Computed values

Task: estimate the r²SCAN+rVV10 result for Co2Ge3Te3 (space group R-3).
Answer: formation energy per atom -0.15 eV atom⁻¹

Task: estimate the r²SCAN result for the (110) Zr2O surface (space group Pnnm).
Answer: specific surface energy 1.90 J/m²

Task: estimate the r²SCAN with the gap of HSE06, with independent particles result for Pb4HfTi3O12 (space group I4mm).
Answer: film extinction coefficient at 532 nm 0.00 and n_film(532 nm) 2.40

Task: estimate the r²SCAN, with independent particles result for HfTaC2 (space group Fd-3m).
Answer: film extinction coefficient at 193 nm 2.06, n_film(193 nm) 2.21 and thickness for OD 3 at 193 nm 51 nm